Computed values

r2SCAN gives a Ga atom (neighbours O at 1.85, 1.86, 1.86 and 1.87 Å; nearest metal Ga at 3.09 Å; 2.93 Å from the defect) at interstitial H (charge 0; as H on metal; nearest metals Zn at 1.7 Å, Zn at 1.8 Å, Ga at 2.9 Å, Ga at 3.0 Å and In at 3.1 Å) in amorphous In-Ga-Zn oxide (In:Ga:Zn = 1:4:1) (remark: a learned potential made the glass; the structure isn't a minimum in HSE06; this form is never the stable one in HSE06) a s-orbital spin population in the atom's PAW sphere of -0.001 electrons, a spin-up minus spin-down p occupancy of the atom's PAW sphere of -0.002 electrons and a net spin of d character in the atom's projector augmented-wave sphere of 0.000 electrons.
HSE06 on r2SCAN geometries predicts that an O atom (neighbours Zn at 1.97 Å (which has 5 O), In at 2.17 Å (4 O), In at 2.17 Å (5 O), In at 2.21 Å (5 O); 3.07 Å from the defect) at an O vacancy (charge +1; the missing O was bonded to 2 In, 1 Ga and 1 Zn; nearest metals In at 2.1 Å, In at 2.2 Å, Ga at 2.4 Å, Zn at 2.5 Å and In at 3.2 Å) in amorphous InGaZnO4 (remark: a learned potential made the glass; this form is never the stable one in HSE06) has a s-orbital spin population in the atom's PAW sphere of 0.010 electrons and a spin-up minus spin-down p occupancy of the atom's PAW sphere of 0.072 electrons.
HSE06 on r2SCAN geometries gives an O atom (neighbours Ga at 1.81 Å (which has 4 O), Ga at 1.87 Å (5 O), Ga at 2.01 Å (5 O); 2.74 Å from the defect) at an O vacancy holding one H (charge 0; as H on metal; the missing O was bonded to 2 Ga; nearest metals Ga at 1.2 Å, Ga at 2.2 Å, Ga at 3.2 Å, Ga at 3.5 Å and Ga at 3.5 Å) in amorphous form of Ga2O3 (remark: a learned potential made the glass; this form is never the stable one in HSE06) a s-orbital spin population in the atom's PAW sphere of 0.004 electrons and a spin-up minus spin-down p occupancy of the atom's PAW sphere of 0.025 electrons.
LAK on r2SCAN geometries predicts that an O atom (neighbours Ga at 1.82 Å (which has 3 O), Ga at 1.86 Å (4 O), Zn at 1.90 Å (4 O); 3.04 Å from the defect) at an O vacancy (charge +1; the missing O was bonded to 2 Ga and 1 Zn; nearest metals Ga at 1.9 Å, Ga at 1.9 Å, Zn at 2.8 Å, Ga at 3.2 Å and Ga at 3.3 Å) in amorphous oxide with a metal composition of In:Ga:Zn = 1:3:2 (remark: a learned potential made the glass; this form is never the stable one in HSE06) has a s-orbital spin population in the atom's PAW sphere of 0.004 electrons and a spin-up minus spin-down p occupancy of the atom's PAW sphere of 0.062 electrons.
r2SCAN gives a Zn atom (neighbours O at 1.92, 1.93, 1.95 and 2.23 Å; nearest metal Ga at 2.93 Å; 3.97 Å from the defect) at an O vacancy (charge +1; the missing O was bonded to 3 Ga; nearest metals Ga at 1.5 Å, Ga at 2.0 Å, Ga at 2.9 Å, Zn at 3.4 Å and Ga at 3.5 Å) in amorphous oxide of Ga and Zn in the atomic ratio 2:1 (remark: a learned potential made the glass; this form is never the stable one in HSE06) a s-orbital spin population in the atom's PAW sphere of 0.002 electrons, a spin-up minus spin-down p occupancy of the atom's PAW sphere of 0.001 electrons and a net spin of d character in the atom's projector augmented-wave sphere of 0.001 electrons.
r2SCAN gives an O atom (neighbours In at 2.15 Å (which has 5 O), In at 2.17 Å (5 O), In at 2.18 Å (5 O), In at 2.19 Å (6 O); 2.79 Å from the defect) at an O vacancy (charge +1; the missing O was bonded to 2 In, 1 Ga and 1 Zn; nearest metals Zn at 2.1 Å, In at 2.2 Å, In at 2.3 Å, Ga at 2.5 Å and In at 3.3 Å) in amorphous oxide with a metal composition of In:Ga:Zn = 1:2:1 (remark: a learned potential made the glass; this form is never the stable one in HSE06) a s-orbital spin population in the atom's PAW sphere of 0.007 electrons and a spin-up minus spin-down p occupancy of the atom's PAW sphere of 0.037 electrons.
HSE06 on r2SCAN geometries gives an H atom (neighbours Ga at 1.57 Å (which has 3 O), Zn at 1.93 Å (4 O); nearest O at 2.43 and 2.63 Å) at an O vacancy holding one H (charge 0; as H on metal; the missing O was bonded to 1 Ga and 3 Zn; nearest metals Zn at 1.7 Å, Ga at 1.8 Å, Zn at 2.0 Å, In at 3.2 Å and Ga at 3.5 Å) in amorphous oxide with a metal composition of In:Ga:Zn = 3:2:1 (remark: a learned potential made the glass; this form is never the stable one in HSE06) a s-orbital spin population in the atom's PAW sphere of 0.001 electrons.
r2SCAN predicts that an O atom (neighbours Ga at 1.84 Å (which has 3 O), Ga at 1.87 Å (4 O), Zn at 2.09 Å (5 O); 2.57 Å from the defect) at an O vacancy (charge +1; the missing O was bonded to 2 Ga and 2 Zn; nearest metals Zn at 1.9 Å, Ga at 2.0 Å, Ga at 2.5 Å, Zn at 2.6 Å and Zn at 3.1 Å) in amorphous oxide of Ga and Zn in the atomic ratio 1:1 (remark: a learned potential made the glass; this form is never the stable one in HSE06) has a s-orbital spin population in the atom's PAW sphere of 0.006 electrons and a spin-up minus spin-down p occupancy of the atom's PAW sphere of 0.039 electrons.